| formula | space group | functional | remark | excess enthalpy over a mechanical mixture of I4/mmm CaMg2Zn4 and I4/mmm CaIn2Zn4 [meV per atom] |
|---|---|---|---|---|
| Ca2In3MgZn8 | P-4m2 | r2SCAN | doubtful: the cell and its end members may not have kept one structure | -23.22 |